compound  case  method  remark  result
free-standing (112) slab of tetragonal (P42/nmc) HfO₂ with 8 cation layers  2 oxygen per 36 Å² of each face exchanged for 2 fluorine apiece, indices for lattice parameters 3.6, 3.6 and 5.2 Å  r2SCAN+rVV10  not checked against measurements; it may have no barrier to the lower form; only metastable  average Bader charge on the cations of cation plane 7, counting from the surface of higher vacuum energy 2.68 e; average Bader charge on the cations of cation plane 8, counting from the surface of higher vacuum energy 2.70 e
a free-standing (101) film of 8 cation layers cut from polar orthorhombic (Pca21) ZrO2  polar axis c, bare  r2SCAN+rVV10  not checked against measurements; it may have no barrier to the lower form; only metastable  mean QTAIM charge of the cations in cation plane 7 from the surface at the positive end of the polarization 2.66 e; mean QTAIM charge of the cations in cation plane 8 from the surface at the positive end of the polarization 2.60 e